Within DFT (PBEsol), In4Sn4Bi3Sb (space group P-43m, cubic) (remark: doubtful: the cell and its end members may not have kept one structure) is found to have an InSnBi–InSnSb mixing energy (F-43m endmembers as reference) of -0.134 meV per atom.
In4Sn4BiSb3 (space group P-43m, cubic) was studied in hybrid DFT (HSE06) (remark: doubtful: the cell and its end members may not have kept one structure), where its InSnBi–InSnSb mixing energy (F-43m endmembers as reference) equals -0.229 meV per atom.